{"compound": "(11-20) rhombohedral MgZr2N surface", "space_group": "R3m", "system": "6.5 Å film", "method": "DFT-HSE06", "calculated energy band gap [eV]": 0.00}
{"compound": "(101) tetragonal Ti4Fe surface", "space_group": "I4/m", "system": "11.0 Å film", "method": "DFT-HSE06", "calculated energy band gap [eV]": 0.00}
{"compound": "ZrTiPt2Si2", "space_group": "Pmc21", "method": "r²SCAN+SOC", "calculated energy band gap [eV]": 0.00}
{"compound": "trigonal WHf2S6", "space_group": "P-31m", "method": "DFT (LDA)", "calculated energy band gap [eV]": 0.00}
{"compound": "Ti2RuB2", "space_group": "P4/mbm", "system": "(100) surface, 8.7 Å film", "method": "HISS", "calculated energy band gap [eV]": 0.00}
{"compound": "(110) tetragonal MgHf2Zr surface", "space_group": "P4mm", "system": "4.4 Å film", "method": "DFT-HSE06", "calculated energy band gap [eV]": 0.00}
{"compound": "(010) orthorhombic Mn2Co3Si surface", "space_group": "Cmmm", "system": "17.9 Å film", "method": "HISS", "calculated energy band gap [eV]": 0.00}
{"compound": "(100) tetragonal RuRh3 surface", "space_group": "I4/mmm", "system": "3.8 Å film", "method": "DFT-HSE06", "calculated energy band gap [eV]": 0.00}
{"compound": "(001) orthorhombic GdVO3 surface", "system": "5.3 Å film", "method": "DFT-HSE06", "remark": "not the ground state; doubtful", "calculated energy band gap [eV]": 2.06}
{"compound": "tetragonal Hf2Cu2GeSiSb2", "space_group": "P-4m2", "method": "DFT-HSE06", "calculated energy band gap [eV]": 0.00}
{"compound": "orthorhombic La2AgAuGa4", "space_group": "Amm2", "method": "HSEsol+SOC", "calculated energy band gap [eV]": 0.00}
{"compound": "tetragonal Nb4Si3", "space_group": "I4/mmm", "method": "DFT-PBEsol", "calculated energy band gap [eV]": 0.00}